Crystal, Space group, System, Functional, Remark, Result
a-Al2O3 (7.2 OH/nm²), -, "reaction O-H* + GaMe3 → O-GaMe2* + CH4 (GaMe3 = trimethylgallium) at a full inhibitor layer of (dimethylamino)trimethylsilane (bound by SiMe3(NMe2) + H* → SiC3H9* + C2H7N; 2.7 per nm²), less one molecule per cell,, cell footprint 1.11 nm²", r2SCAN+rVV10, one patch of a glass that a learned potential made; the slab has a lower form, "dTS(H–C), reacting atoms 1.40 Å; dTS(Ga–O), reacting atoms 2.94 Å; dTS(O–H), reacting atoms 1.24 Å; dTS(Ga–C), reacting atoms 2.16 Å"
clean (110) surface of molybdenum, -, "F atom (bonded to 3 Mo of the surface) of adsorbed atomic F, surface coverage 0.89 nm⁻²", PBEsol ΔSCF on r2SCAN+rVV10 geometries, "its lab check passed, but had no case like this", "F 1s core-level binding energy (CLBE, Fermi-level reference, aligned to one measured peak) 684.72 eV"
"hydroxylated (-111) surface of monoclinic ZrO2, with 4.5 bridging OH groups per nm²", -, "reaction [C4H8O]H* + MoO2Cl2 → [C4H8O]MoO2Cl* + HCl at a full inhibitor layer of butanal (bound by butanal + H* → C4H9O*; 3.0 per nm²), cell footprint 1.33 nm²", r2SCAN+rVV10, -, "dTS(H–Cl), reacting atoms 1.56 Å; dTS(Mo–O), reacting atoms 2.25 Å; dTS(O–H), reacting atoms 1.19 Å; dTS(Mo–Cl), reacting atoms 3.09 Å"
Hf5CuPb3, P63/mcm, relaxed using the r2SCAN functional, PBEsol + Boltzmann transport with a constant relaxation time, the same calculation in r2SCAN missed its lab check on Hall coefficients for a constant mean free path; a component's sign depends on the scattering that is assumed; may not be converged; so anisotropic that a polycrystal's value can lie far from the mean, "ordinary RH at 295 K (H ∥ a, low-field limit, negative if electron-like) -1.79 ×10⁻¹⁰ m³/C; ordinary weak-field Hall coefficient at 295 K with the field along the c axis (negative for electron-like carriers) -3.74 ×10⁻¹⁰ m³/C; ordinary ⟨RH⟩ (295 K, B → 0, orientation average) -2.44 ×10⁻¹⁰ m³/C"
clean Si(100)-p(2×2) with buckled dimers vs. amorphous HfO2 with 6.7 OH/nm², -, "initial uptake of SiH4 with no inhibitor, at 10 Pa precursor", transition-state theory on optB88-vdW//r2SCAN+rVV10 (no better than guessing on published processes), "r2SCAN+rVV10 missed its lab check on sticking probabilities; first steps on ideal surfaces, not a film's selectivity; one patch of a glass that a learned potential made; this approach missed its lab check on selectivity", log10 of the ratio of the uptake rate on bare Si to that on HfO2 at 400 °C 3.6; log10 of the ratio of the uptake rate on bare Si to that on HfO2 at 500 °C 3.1
the reaction Ir(CH2CHCH2)(CO)* → Ir(CO)* + CH2CHCH2* on Ir(211), -, -, optB88-vdW//rev-vdW-DF2, this method puts whole depositions too far uphill, reaction energy at infinite separation of the adsorbed species -0.38 eV
an isolated pair of neutral Ru atoms, -, "lowest electronic state found, spin-unrestricted", scalar-relativistic PBE0, unlike r2SCAN's, N↑ − N↓ at 0.7 Å separation 4
rocksalt Al0.67Sc0.33N co-doped with 2.08% Ca on the cation sublattice and 2.08% O on the anion sublattice, -, "fully relaxed, single Al31Sc16CaN47O SQS", LDA, not checked against measurements, lattice parameter a 4.194 Å
amorphous InGaZnO4 (a-InGaZnO4), -, "O atom (bonded to 1 In and 3 Zn; 3.11 Å from the defect) at interstitial H (charge -1; as H on metal; nearest metals In at 1.9 Å, Ga at 2.0 Å, Zn at 2.6 Å, Ga at 3.1 Å and Zn at 3.4 Å)", LAK on r2SCAN geometries, such values missed their lab check; a learned potential made the glass; usually not the lowest form at this charge, oxygen-17 quadrupolar coupling C_Q 3.01 MHz
gaseous Si(OH)2(OEt), -, name: ethoxodihydroxosilicon, ωB97X-D3(BJ), -, q_Hirshfeld(Si) 0.40 e; net Hirshfeld charge per coordinated OH group -0.14 e; Hirshfeld charge on the ethoxy ligand -0.13 e; unpaired spin population on silicon from Hirshfeld analysis 0.71; Hirshfeld spin population ρs of each hydroxo group 0.10; integrated Hirshfeld spin density on the ethoxo ligand 0.10
gaseous PtH, -, name: platinum monohydride, CCSD(T)//ωB97X-D3(BJ), "not checked against measurements; includes a large, rough spin-orbit shift", EA (vertical) 1.54 eV; EA_adiab 1.54 eV; vertical photodetachment energy of the anion 1.54 eV
isolated neutral Ti–Hg diatomic system, -, "lowest state identified, atoms colliding head-on, vs. initial relative kinetic energy", scalar-relativistic ωB97M-V, not checked against measurements, minimum internuclear distance at a collision energy of 1 eV 2.352 Å; minimum internuclear distance at a collision energy of 3 eV 2.062 Å; minimum internuclear distance at a collision energy of 10 eV 1.738 Å; minimum internuclear distance at a collision energy of 30 eV 1.435 Å; minimum internuclear distance at a collision energy of 100 eV 1.126 Å; minimum internuclear distance at a collision energy of 300 eV 0.877 Å
a-HfO2 (6.7 OH/nm²), -, "reaction Hf(NMe2)4 → HfC8H24N4(H)* (in which the surface's O-H bond parts, with what it took from the surface in brackets; Hf(NMe2)4 = tetrakis(dimethylamido)hafnium) at a full inhibitor layer of 1,2,4-triazole (bound by triazole + OH* → C2H2N3* + H2O; 4.2 per nm²), less one molecule per cell,, 1.19 nm² surface unit cell, gas-phase pressure of 10 Pa", transition-state theory on ωB97M-V//r2SCAN+rVV10, not checked against measurements; one patch of a glass that a learned potential made; with estimated vibrations, "log10 of forward reaction events per site per second at 250 °C, disregarding the reverse reaction 4.1"
gaseous Ga(C5Me5), -, name: (pentamethylcyclopentadienyl)gallium, r2SCAN-D4//ωB97X-D3(BJ), not checked against measurements; a structure keeps a stray imaginary mode, adiabatic ionization energy (AIE) 7.09 eV
"unsupported w-ZnO(11-20) film (P6_3mc, 10 cation layers)", -, after adsorption of 2 H2O per 29 Å² on each of the two surfaces, one-shot HSE06 on r2SCAN+rVV10 orbitals and geometries, not checked against measurements; sensitive to the arrangement of H; the k-mesh can miss a band edge, ionization energy (IE) on the side with the higher vacuum energy 6.82 eV; IE (lower-E_vac face) 6.79 eV; χ (face with higher E_vac) 3.88 eV; EA (lower-vacuum-level face) 3.86 eV; computed band gap (counting any surface states) 2.9 eV
"bare (010) surface of NiSi (space group Pnma, b < a and b < c)", -, "surface Si atom (bonded to 4 Ni and Si, and to N of the adsorbate; 0.2 Å above the adsorbate-free surface's top heavy atom) beside intact adsorbed NH2, surface coverage 0.89 nm⁻²", RPBE ΔSCF on r2SCAN+rVV10 geometries, "its lab check passed, but had no case like this; the thin slab distorts; the surface is metastable, as it has a lower form", "Si 2p3/2 core-level binding energy (CLBE, Fermi-level reference, aligned to one measured peak) 99.69 eV; silicon 2p3/2 core-electron binding energy shift (ΔCEBE) from the same level in the substrate 0.01 eV"